- low-cristobalite SiO2(101) (single-silanol coverage: 4.9 nm⁻²), band of the O-H stretch of OH bonded to Si (the lower in wavenumber of 2 such; one mode per cell) at the reacting site after the step O-H* + SiH2I2 → O-SiH2I* + HI, 1.6 nm² cell: DFT (PBEsol) (remark: the product may have lower forms) average length of the stretching bonds 0.982 angstrom
- clean (100) face of silicon with p(2×2)-ordered buckled dimers, band of the C-H stretch of CH2 bonded to C and N (mixed with the symmetric C-H stretch of CH3 bonded to N; the lower in wavenumber of 2 such; 2 modes per cell) at the reacting site after the step Hf(NEtMe)4 → Hf(NEtMe)3* + NEtMe*, 1.2 nm² cell: DFT (PBEsol) (remark: the product may have lower forms) average length of the stretching bonds 1.116 angstrom
- hydroxylated α-Al2O3(0001), with 15.3 bridging OH per nm², band of the O-H stretch of OH bonded to two Al (the higher in wavenumber of 2 such; 2 modes per cell) at the reacting site before the step O-H* + HfCl4 → O-HfCl3* + HCl, 1.4 nm² cell: rev-vdW-DF2 average length of the stretching bonds 0.968 angstrom
- β-Si3N4(0001) with surface densities of 6.0 nm⁻² for NH2 and 6.0 nm⁻² for NH, band of the Si-N stretch of NH2 bonded to Si (mixed with the motion of the slab's own bonds; one mode per cell) at the reacting site after the step N-MoF5* + NH3 → N-MoF4(NH2)* + HF (earlier: MoF6 binds at N-H and loses F as HF; one surface proton had also moved), 1.5 nm² cell: rev-vdW-DF2 (remark: the product may have lower forms) average length of the stretching bonds 1.737 angstrom
- Ge(100)-(2×1) with coadsorbed OH and H (one pair per dimer, all OH along one edge of the dimer row), band of the Ge-O stretch of O bonded to Ge and Hf (mixed with the Hf-O stretch of O bonded to Ge and Hf; one mode per cell) at the reacting site after the step O-H* + Hf(NEtMe)4 → O-Hf(NEtMe)3* + HNEtMe, 1.3 nm² cell: r2SCAN+rVV10 (remark: the product may have lower forms) average length of the stretching bonds 1.770 angstrom, k_∥ (Cartesian, interatomic, along the bond) 19.4 eV/Å², proportion of the band due to the named motion 43 %
- pristine Ru(0001) slab, band of the antisymmetric N-H stretch of NH2 bonded to N and Ru (one mode per cell) at the reacting site after the step N2H4 → NHNH2* + H* (N2H4 dissociates at a bond to H), 1.0 nm² cell: DFT (PBEsol) (remark: the product may have lower forms) average length of the stretching bonds 1.031 angstrom
- hydroxylated m-HfO2(-111) surface (OH coverage: 2.3 nm⁻² terminal, 2.3 nm⁻² bridging), band of the Hf-O stretch of OH bonded to Hf (mixed with the torsion of OH bonded to Hf; 2 modes per cell) at the reacting site before the step O-H* + HfI4 → O-HfI3* + HI, 1.3 nm² cell: DFT (PBEsol) average length of the stretching bonds 2.049 angstrom
- H-covered In0.5Ga0.5P(001)-2×2, band of the P-P stretch of PH2 bonded to P (mixed with the motion of the slab's own bonds; one mode per cell) at the reacting site after the step PH3(g) + H* → PH2* + H2(g) (at a surface P atom; with one H on each dimer), 1.3 nm² cell: rev-vdW-DF2 (remark: the product may have lower forms) average length of the stretching bonds 2.206 angstrom
- (NH2 + H)/AlN(10-10) at full coverage (one NH2 atop each surface Al, one H atop each surface N), band of the N-H stretch of weakly hydrogen-bonded NH bonded to three Al (one mode per cell) at the reacting site before the step N-H* + Hf(NEtMe)4 → N-Hf(NEtMe)3* + HNEtMe, 0.9 nm² cell: r2SCAN+rVV10 average length of the stretching bonds 1.030 angstrom, k_∥ (Cartesian, interatomic, along the bond) 36.0 eV/Å², H···N hydrogen-bond length 2.24 angstrom
- Si0.5Ge0.5(100)-(2×1) at 1 ML H coverage (one H on each dimer atom), band of the symmetric Hf-N stretch of N bonded to two C and Hf (mixed with the rock of CH3 bonded to N; one mode per cell) at the reacting site after the step Si-H* + Hf(NMe2)4 → Si-Hf(NMe2)3* + HNMe2, 1.2 nm² cell: DFT (PBEsol) (remark: one random arrangement of the alloy; the product may have lower forms) average length of the stretching bonds 2.008 angstrom
- clean GaN(0001)-2×2 with Ga adatoms, band of the O-H stretch of OH bonded to Ga (one mode per cell) at the reacting site after the step H2O(g) → OH* + H* (at an adatom and the nearest rest atom (bare Ga and bare Ga)), 1.0 nm² cell: rev-vdW-DF2 (remark: the product may have lower forms) average length of the stretching bonds 0.975 angstrom